Simulation summary

At the HSE06 with spin-orbit coupling level, CsTlSn2Se6 in P1, no. 1 shows a CBM Rashba splitting coefficient calculated with HSE06 of 0.07 eV Å, a uniaxial spin fraction at the CB edge (HSE06) of 58 %, an overall weight of one spin axis in the CB-edge spin texture with the HSE06 hybrid functional of 58 %, a valley splitting at the valence band maximum (HSE06) of 0.000 meV and an offset of the smallest direct gap above the band gap from the HSE06 hybrid functional with spin-orbit interaction of 0.00 eV.